With r2SCAN meta-GGA, we obtain for a (21-30) slab of AgCaGe (space group No. 189) a surface energy of 0.9 J/m².
Calculations on W12RuAl7O48 (space group No. 1) with r2SCAN meta-GGA yield a shear modulus of 40 GPa and a Young's modulus of 92 GPa.